{"compound": "InSc2N3 (110)", "space_group": "I4/mmm", "system": "4.5 Å slab", "method": "DFT (LDA)", "calculated band gap [eV]": 1.09}